Within HSE06 hybrid DFT, SrAgAs in P6$_3$/mmc, no. 194 is found to have a ΔE$_f$ of -0.9 eV/atom.
Ga$_4$BP$_5$ in I$\bar{4}$m2, no. 119 was studied in GFN1-xTB (tight binding), where its elastic tensor component C$_{44}$ equals 50.58 GPa, its Hill-averaged Poisson ratio equals 0.275, its empirical Vickers hardness estimate equals 6.456 GPa, its polycrystalline longitudinal sound velocity equals 6.162 km s⁻¹, its speed of sound (shear waves, polycrystal) equals 3.430 km s⁻¹ and its elastic Debye temperature θ$_D$ equals 416.8 K.
Within PET-OMat-S (machine-learned potential), Ti$_2$Nb$_3$Ni$_5$ in P4/mmm, no. 123 is found to have a mean atomic volume of 14 Å³/atom.
Within r2SCAN meta-GGA, brownmillerite barium indium oxide (under biaxial strain of +1% in the (001) plane, other dimensions fixed) is found to have a mean nearest-neighbor separation of 2.231 angstrom, a shortest O–neighbor distance in the first coordination shell of 2.059 angstrom and a longest O bond length in the first coordination shell of 2.348 angstrom.
BaSr$_4$Mg in Amm2, no. 38 was studied in r2SCAN meta-GGA, where its ΔE$_f$ equals 0.1 eV/atom.
Within HSEsol, CrHfF$_6$ in I4/mmm, no. 139 (alternating spin-up and spin-down (001) planes) is found to have a calculated band gap of 3.7 eV.
bismuth manganese trioxide in R3m, no. 160 was studied in GGA-PBEsol, where its density of states N(E) averaged over approximately E$_F$ ± 0.2 eV equals 0.135 states/eV per atom, its spin polarization ratio near the Fermi energy equals 84.24 % and its largest on-site spin moment equals 3.630 μ_B. As measured, BiMnO3 (monoclinic perovskite, C2) has an ordered moment of 3.2 μB (for Mn, 20 K, neutron powder diffraction).
Within r2SCAN meta-GGA, OsAsSe in P2$_1$/c, no. 14 is found to have a calculated minimum direct energy gap of 1.371 eV.
Within OFR2, ZrMoSe$_2$Te$_2$ in P$\bar{3}$m1, no. 164 (remark: doubtful: it includes the strain energy of another functional's geometry) is found to have a ΔE$_f$ of -0.7 eV/atom.
Ga2TeS in R3m was studied in GW (G₀W₀@r2SCAN), where its calculated band gap equals 1.6 eV.
ScTaN$_2$O in Fmmm, no. 69 was studied in MACE-MPA-0 (machine-learned potential), where its ΔE$_f$ equals -1.7 eV/atom.
C$_9$H$_{11}$ClN$_2$O in P$\bar{1}$, no. 2 was studied in optB88-vdW (remark: doubtful), where its CBM effective mass equals 5.08 m_0.